* β-trisilicon tetranitride, complex of O at the N position and P at the Si position, charge -1, spin 1/2, on the N site with 3 Si at a mean 1.73 Å, about C1 symmetry, nucleus: P with 2 N at 1.74 to 1.76 Å, part of the defect and with the most spin: HSE06 (remark: this charge is never the stable one; the isotropic part lacks core polarization) ³¹P principal hyperfine coupling constant (smallest in magnitude) 50.3 MHz, median-magnitude eigenvalue of A(³¹P) 77.8 MHz, ³¹P HFC Azz (principal value of largest magnitude) 852 MHz
* WCl6 adsorbed on α-cristobalite SiO2(101) with 2.4 –OSi(CH3)3 and 2.4 –OH per nm², coverage 0.61 per nm², intact: HSE06-D3//r2SCAN+rVV10 (remark: not checked against measurements; one of several forms of this termination) adsorption energy, negative when adsorption is favourable -0.61 eV
* free-standing TiO2 in the rutile structure (P42/mnm, (100) slab, thickness = 6 cation layers), 2×2 cell, with 1 NH3 taken up on each face per 54 Å² cell: r2SCAN+rVV10 (remark: not checked against measurements) CN_eff (cation layer 1 from the surface, two-face average) 4.7, CN_eff (cation layer 2 from the surface, two-face average) 5.7, CN_eff (cation layer 3 from the surface, two-face average) 5.8
* 3C-SiC [F-43m], I on C's site: HSE06 300 K emission peak width (FWHM) for capture of a VBM hole by the +2 charge state 0.25 eV
* TiF4 adsorbed on the clean W(110) surface, coverage 0.88 per nm², intact: vdW-DF2 d_min(Ti_ads-W_surf) 2.71 angstrom
* the intermediate in the aqueous oxidation of the Si-H bond of Si(BH3⁻)(SiH3)(OH)-H (a cluster model of silicon with boron) by HO2⁻, 3 further explicit waters, etchant at 1 mol/L, multistep oxidation; at this point: adduct: B3LYP-D4/C-PCM (remark: continuum solvation is poor at so high a charge) Si-H bond distance (bond to the leaving group) 1.500 angstrom
* gaseous guan⁺, rearranged, cation of: the neutral radical of the N,N'-diisopropyl-2-dimethylamidoguanidinato ligand: ωB97M-V//ωB97X-D3(BJ) multiplicity of the most stable spin state 1
* aqueous cleavage of the Si-O bond of Si(OH)2-O in the ring Si(OH)2O(SiH2O)4 (a cluster model of SiO2) by water (helped by H3PO4), 3 further explicit waters, etchant at 1 mol/L, associative path: ωB97M-V/SMD//B3LYP-D4 (remark: this method missed its lab check; in ωB97M-V/SMD it lies below a neighboring minimum, so is no barrier from that side) G(TS2) − G(separated reactants) for H transfer at 25 °C 86.1 kJ/mol
* TiO2:Gd,Ta (rutile, 1 Gd_Ti + 1 Ta_Ti in 8 f.u.), lowest arrangement found, stress-free, space group Cm, the ideal rutile cell's axes a ≤ b, single domain at 0 K and fixed strain: PBEsol (remark: the same calculation in r2SCAN+rVV10 missed its lab check; a very soft mode makes the permittivity uncertain along one axis; the cell is polar, so this may be a frozen ferroelectric's response; its symmetry isn't settled; undoped rutile TiO2 comes out much too soft) lower bound on the mean static permittivity 99, lower bound on the static permittivity along a 100, lower bound on the static permittivity along b 100, c-axis static dielectric constant 93.7
* CNH* on Si-terminated TiSi(210) (cell axes b < c < a): rev-vdW-DF2 d_min(C–Ti), adsorbate C to surface Ti 1.98 angstrom, d_min(C–Si), adsorbate C to surface Si 2.10 angstrom, d_min(N–Ti), adsorbate N to surface Ti 2.21 angstrom, d_C–N of the adsorbed species 1.36 angstrom, d_N–H of the adsorbed species 1.03 angstrom
* gas-phase reaction Y(dmp)3 → Y(dmp)2 + dmp, dmp: 3-dimethylaminopropyl: r2SCAN-D4//PBE0-D3(BJ) (remark: not checked against measurements; the functionals disagree widely) bond strength as the dissociation enthalpy at T = 298 K 306.7 kJ/mol
* InGaZnO4 (amorphous, quench rate = 3 K/ps), In atom (with a share of the trapped electrons; neighbours O at 2.07, 2.14, 2.20, 2.28 and 2.43 Å; nearest metal In at 2.85 Å; 1.89 Å from the defect) at an O vacancy holding one H (charge -1; as H on metal; the missing O was bonded to 3 In; nearest metals In at 1.9 Å, In at 1.9 Å, In at 2.0 Å, Zn at 2.9 Å and Ga at 3.5 Å): r²SCAN (remark: not checked against measurements; a learned potential made the glass; metals trap two of the electrons, and in HSE06 such forms are almost never as stable as charge +1; includes a lasting rearrangement of the glass; without the cell's charged background, about 0.2 eV higher per unit of positive charge; with the core hole its sign may differ) In 1s binding energy shift without final-state effects, relative to the In average in the defect-free film 0.03 eV, change in the atom's initial-state In 1s binding energy on introducing the defect 0.42 eV
* Me-amd* + H2O2* → HMe-amd* + OOH* on the Rh(111) surface, HMe-amd: N,N'-dimethylacetamidine, Me-amd: N,N'-dimethylacetamidinate: r2SCAN+rVV10//rev-vdW-DF2 (remark: not checked against measurements; a bond is so stretched that an adsorbate may be little more than its pieces; the slab's lower magnetic state isn't used) energy of reaction with all species adsorbed separately -0.18 eV
* gaseous Ga(AsH3), name: (arsine)gallium: CCSD(T)//ωB97X-D3(BJ) (remark: not checked against measurements) vertical ionisation energy (VIE) 5.49 eV, adiabatic IP 5.39 eV, vertical electron affinity 0.28 eV, adiabatic electron affinity 0.41 eV, E(neutral) − E(anion) at the anion's equilibrium geometry 0.46 eV
* B-Ta2O5 [C2/c], Sc on Ta's site: DD-RSH-CAM PL FWHM (300 K, electron capture, initial charge -1) 0.84 eV
* the reaction RuO(EtCp)* → RuO* + (EtCp)* on Ru(0001): optB88-vdW//rev-vdW-DF2 (remark: the same calculation in rev-vdW-DF2 missed its lab check; DFT didn't follow the whole path) activation energy from the adsorbed reactant 1.25 eV
* O interstitial in amorphous In-Ga-Zn-O (In:Ga:Zn = 2:1:3), mean over sites: r²SCAN (remark: a learned potential made the glass; not checked against measurements, and a related check on crystals missed; the RPA puts such levels lower in energy) (0/-2) CTL below the CBM 0.63 eV
* non-crystalline In–Ga–Zn oxide with [In]:[Ga]:[Zn] = 1:1:2, O atom (neighbours Zn at 1.91 Å (which has 4 O), Zn at 1.98 Å (4 O), In at 2.04 Å (4 O), In at 2.32 Å (6 O)), defect-free, quenched sample 4, 1 eV broadening, energy scale calibrated to ZnO's measured peak: r2SCAN with half a core hole (remark: not checked against measurements; a learned potential made the glass) O K-edge σ_abs at peak 1 of 2 1.09 Mb, O K-edge absorption cross section at the 2nd of 2 peaks 0.69 Mb
* mitrofanovite Pt3Te4, r2SCAN structure: HSE06 + Boltzmann transport with a constant mean free path (remark: the same calculation in r2SCAN missed its lab check; without dispersion, so weakly bound layers or chains may lie too far apart; so anisotropic that a polycrystal's value can lie far from the mean) ordinary Hall effect (OHE) coefficient in a weak a-axis magnetic field at 295 K (negative for electrons) 4.07 ×10⁻¹⁰ m³/C, low-field ordinary Hall coefficient RH at 295 K for B ∥ c 4.72 ×10⁻¹⁰ m³/C, orientation-averaged normal Hall coefficient at 295 K (low field, negative for n-type conduction) 4.29 ×10⁻¹⁰ m³/C
* SiClOCH(CH2N(CH3)2)(CH3) adsorbed on the Ni termination of δ-Ni2Si(100) (unit cell with b < a < c): RPBE//rev-vdW-DF2 (remark: the same calculation in rev-vdW-DF2 missed its lab check) formation energy (against CH4(g), NH3(g), H2O(g), SiH4(g), HCl(g) and H2(g)) 3.51 eV
* non-crystalline In–Ga–Zn oxide with [In]:[Ga]:[Zn] = 3:2:1, Ga atom (bonded to 5 O; 2.80 Å from the defect) at interstitial H (charge -1; as a hydroxyl; nearest metals Zn at 2.3 Å, Ga at 2.5 Å, In at 2.7 Å, In at 2.7 Å and In at 2.7 Å): LAK on r2SCAN geometries (remark: such values missed their lab check; a learned potential made the glass; it may ionize in a larger cell; metals trap two of the electrons, and in HSE06 such forms are almost never as stable as charge +1; includes a lasting rearrangement of the glass) ⁷¹Ga quadrupolar coupling constant C_Q 16.4 MHz
* Hf2Pt3 [I4/mmm], r2SCAN structure: HSE06 (remark: the lattice has imaginary phonons at 295 K in one or more functionals) average Fermi velocity 7.61 ×10⁵ m/s
* orthorhombic germanium(II) selenide, Br at the Se position: r2SCAN+rVV10 with HSE06 band edges (remark: this method missed its lab check) most positive stable charge state 1 e, lowest thermodynamically stable charge state -1 e
* hydroxylated monoclinic ZrO2(-111), with 4.5 bridging OH per nm², C atom (bonded to 3 H and Si; one of 2 alike) of intact adsorbed SiMe2(NMe2)2, coverage 0.75 per nm²: r2SCAN ΔSCF on r2SCAN+rVV10 geometries (remark: its lab check passed, but had no case like this; a bond of the surface opens) C 1s BE (vs. E_vac of the adsorbate-free surface, one-point calibration to experiment) 289.57 eV